Rh3Pt2Ni [C2/m]
functional: r²SCAN
avg. NN distance at the Rh site (12 neighbors): 2.702 Å

CuAgRh6 [C2/m]
functional: PBEsol
avg. NN distance at the Rh site (12 neighbors): 2.681 Å

Ru6AgRh [P2/m]
functional: PBEsol
avg. NN distance at the Rh site (12 neighbors): 2.713 Å

NiRh2 [C2/m]
functional: r²SCAN
avg. NN distance at the Rh site (12 neighbors): 2.636 Å

RhCu7 [P2/m]
functional: PBEsol
avg. NN distance at the Rh site (12 neighbors): 2.567 Å